Calculated properties

r2SCAN gives YAuAl (space group Pnma, orthorhombic) a colour CIELAB (L*) of 77, a colour CIELAB (a*) of 3, a colour CIELAB (b*) of 7 and a colour CIELAB (C*) of 7.

r2SCAN gives Hf₂GeN (space group P6₃/mmc, hexagonal) a colour CIELAB (L*) of 78, a colour CIELAB (a*) of 1, a colour CIELAB (b*) of 0.00 and a colour CIELAB (C*) of 1.

r2SCAN gives ScZrPd₂ (space group Cmcm, orthorhombic) a colour CIELAB (L*) of 74, a colour CIELAB (a*) of 9, a colour CIELAB (b*) of 10 and a colour CIELAB (C*) of 14.

r2SCAN gives Sr₂Au₅Al₃ (space group Ibam, orthorhombic) a colour CIELAB (L*) of 87, a colour CIELAB (a*) of 1, a colour CIELAB (b*) of 4 and a colour CIELAB (C*) of 4.

r²SCAN+rVV10 predicts that CrCl₂F₄ (space group C2/m, monoclinic) has a colour CIELAB (L*) of 49, a colour CIELAB (a*) of 24, a colour CIELAB (b*) of 11 and a colour CIELAB (C*) of 27.

r2SCAN gives Hf₃Rh₂PdGaAl₂ (space group Amm2, orthorhombic) a colour CIELAB (L*) of 78, a colour CIELAB (a*) of 1, a colour CIELAB (b*) of 0.00 and a colour CIELAB (C*) of 1.

r2SCAN predicts that Ba2AgAu6Si (space group R-3m) has a colour CIELAB (L*) of 76, a colour CIELAB (a*) of 3, a colour CIELAB (b*) of -3 and a colour CIELAB (C*) of 4.

r2SCAN gives Ti₂TaPd (space group P4/mmm, tetragonal) a colour CIELAB (L*) of 81, a colour CIELAB (a*) of 1, a colour CIELAB (b*) of 9 and a colour CIELAB (C*) of 9.